Simulation summary

Within MACE-MPA-0 (machine-learned potential), CoPd2Ni3GeSi5 (space group Pmm2) is found to have a min. optical phonon freq. at Γ (imag. as negative) of 62.08 cm^-1.
SnAs₂O₇ (space group P6₃/m) was studied in SevenNet-0+D3(BJ) (machine-learned potential), where its min. optical phonon freq. at Γ (imag. as negative) equals -43.48 cm^-1.
Ga₆CoLa (space group P4/mmm) was studied in PET-OMat-S (machine-learned potential), where its min. optical phonon freq. at Γ (imag. as negative) equals 64.21 cm^-1.
Within PBEsol, Al₃Ru₄W (space group I4/mmm) is found to have a min. optical phonon freq. at Γ (imag. as negative) of 131.9 cm^-1.
Within PET-MAD-S 1.6 (machine-learned potential), InSc₄YN₆ (space group P2/m) is found to have a min. optical phonon freq. at Γ (imag. as negative) of 121.7 cm^-1.
Within MACE-MPA-0 (machine-learned potential), InCuBa₂O₃S (space group P4/nmm) is found to have a min. optical phonon freq. at Γ (imag. as negative) of -39.28 cm^-1.
BiPt₁₆As (space group C2/m) was studied in PBEsol, where its min. optical phonon freq. at Γ (imag. as negative) equals -31.51 cm^-1.
Within MACE-MPA-0 (machine-learned potential), Cu₄Sb₆N₁₂O (space group I-43m) is found to have a min. optical phonon freq. at Γ (imag. as negative) of -98.60 cm^-1.
PtCuF₆ (space group P-31c) was studied in SevenNet-0 (machine-learned potential), where its min. optical phonon freq. at Γ (imag. as negative) equals 24.64 cm^-1.
Within SevenNet-l3i5 (machine-learned potential), Sc₈AsP₅Se₂ (space group Immm) is found to have a min. optical phonon freq. at Γ (imag. as negative) of 103.7 cm^-1.
Within MACE-MPA-0 (machine-learned potential), CuNi₄Ta₃ (space group Pmmm) is found to have a min. optical phonon freq. at Γ (imag. as negative) of 72.82 cm^-1.
Within PBEsol, Pd₂Co (space group Immm) is found to have a min. optical phonon freq. at Γ (imag. as negative) of 136.3 cm^-1.